Calculated properties

We ran PET-MAD-S 1.6 (machine-learned potential) on Ba₃Pd₂Ga₂ (100) in Immm, no. 71 (10.9 Å thick layer) and found that its surface energy γ is 0.66 J m-2.

When dizirconium silicide (101̄0) in P6̄2m, no. 189 (6.3 Å thick layer) is calculated with AM05 (remark: doubtful: it includes the strain energy of another functional's geometry), the surface energy γ is 2.27 J m-2.

When TiWB₂ (110) in Amm2, no. 38 (6.6 Å thick layer) is calculated with MS-B86bl (remark: doubtful: it includes the strain energy of another functional's geometry), the surface energy γ is 3.25 J m-2.

When V₅Ge (100) in Cmmm, no. 65 (8.2 Å thick layer) is calculated with r2SCAN, the surface energy γ is 2.51 J m-2.

When Ta₂Mn (001) in I4/mmm, no. 139 (4.8 Å thick layer) is calculated with r2SCAN, the surface energy γ is 3.28 J m-2.

We ran r2SCAN on the (001) surface of Sc2As in P4/nmm (14.8 Å film) and found that its surface energy γ is 1.13 J m-2.

We ran r2SCAN on triiron aluminide (100) in I4/mmm, no. 139 (10.0 Å thick layer) (remark: doubtful: it includes the strain energy of another functional's geometry) and found that its surface energy γ is 2.13 J m-2.

We ran AM05 on the (110) surface of BaCaAu2 in P4/mmm (10.6 Å film) (remark: doubtful: it includes the strain energy of another functional's geometry) and found that its surface energy γ is 0.71 J m-2.

We ran HSE06 on Ca₂MgSe₃ (100) in Immm, no. 71 (4.0 Å thick layer) and found that its surface energy γ is 0.59 J m-2.

We ran r2SCAN on V₈Cr (101) in I4/mmm, no. 139 (8.4 Å thick layer) and found that its surface energy γ is 2.88 J m-2.

We ran vdW-DF-cx on Hf₂TiN (100) in Immm, no. 71 (11.3 Å thick layer) (remark: doubtful: it includes the strain energy of another functional's geometry) and found that its surface energy γ is 2.76 J m-2.

When Ge₂Sb₂SeTe₄ (010) in Cm, no. 8 (11.8 Å thick layer) is calculated with PET-OMat-S (machine-learned potential), the surface energy γ is 0.05 J m-2.

When Cs₂IrClBr₅ (100) in I4mm, no. 107 (3.7 Å thick layer) is calculated with r²SCAN+D3(BJ)-ATM (remark: doubtful: it includes the strain energy of another functional's geometry), the surface energy γ is 0.19 J m-2.

We ran r2SCAN on LuPtP (112̄0) in P6̄m2, no. 187 (8.1 Å thick layer) and found that its surface energy γ is 1.52 J m-2.

We ran PBEsol on the (001) surface of YFeAl4 in Pmma (20.0 Å film) and found that its surface energy γ is 1.51 J m-2.

When the (100) surface of In3Al2P4As in C2 (13.6 Å film) is calculated with PBEsol, the surface energy γ is 1.35 J m-2.

When Sc₄GaN₅ (001) in Immm, no. 71 (7.8 Å thick layer) is calculated with HSE06, the surface energy γ is 3.24 J m-2.

When CuSn₄ (100) in P4/nbm, no. 125 (9.4 Å thick layer) is calculated with r2SCAN, the surface energy γ is 0.52 J m-2.

We ran PBEsol on the (100) surface of Y2Ni2Cu3 in C2/m (8.8 Å film) and found that its surface energy γ is 1.25 J m-2.

When the (010) surface of Mg2TaN3 in C2/m (9.2 Å film) is calculated with LDA (remark: doubtful: it includes the strain energy of another functional's geometry), the surface energy γ is 3.46 J m-2.

We ran optPBE-vdW on Rb₂KOCl (110) in Cmcm, no. 63 (11.8 Å thick layer) (remark: doubtful: it includes the strain energy of another functional's geometry) and found that its surface energy γ is 0.35 J m-2.

We ran r2SCAN on the (010) surface of MnPt6Zn5 in Cmmm (18.1 Å film) (remark: not the ground state) and found that its surface energy γ is 1.76 J m-2.

We ran PET-OMat-S (machine-learned potential) on the (101) surface of V5Cr4Ni in P4/mmm (11.3 Å film) and found that its surface energy γ is 2.92 J m-2.

When InSnBr₃ (112̄0) in R3̄, no. 148 (7.8 Å thick layer) is calculated with r2SCAN (remark: doubtful: it includes the strain energy of another functional's geometry), the surface energy γ is 0.07 J m-2.

When Nb₅Au (100) in Cmmm, no. 65 (9.2 Å thick layer) is calculated with SevenNet-l3i5 (machine-learned potential), the surface energy γ is 1.50 J m-2.

When Ba₂SeTe (110) in P4/mmm, no. 123 (10.1 Å thick layer) is calculated with PBEsol, the surface energy γ is 0.29 J m-2.

When the (010) surface of K2CaSn2S4 in C2/m (6.0 Å film) is calculated with SevenNet-l3i5 (machine-learned potential), the surface energy γ is 0.31 J m-2.

We ran PET-OMat-S (machine-learned potential) on LaCo₂Ga₅ (100) in Immm, no. 71 (9.9 Å thick layer) and found that its surface energy γ is 1.10 J m-2.

We ran MS2 on the (010) surface of Pb2HgO2Cl2 in C2/m (9.7 Å film) (remark: doubtful: it includes the strain energy of another functional's geometry) and found that its surface energy γ is 0.38 J m-2.

When YScMn₂CSi₂ (010) in Cm, no. 8 (5.5 Å thick layer) is calculated with HSE06 (remark: doubtful: it includes the strain energy of another functional's geometry), the surface energy γ is 1.60 J m-2.

We ran HSE06 on Ti₅AlSn₂ (101) in I4/mcm, no. 140 (11.5 Å thick layer) (remark: doubtful: it includes the strain energy of another functional's geometry) and found that its surface energy γ is 1.78 J m-2.

We ran WC on silver (311) (15.9 Å thick layer) (remark: doubtful: it includes the strain energy of another functional's geometry) and found that its surface energy γ is 1.18 J m-2. Measurements on Ag (Fm-3m) find a mean surface energy of 1.086 J/m².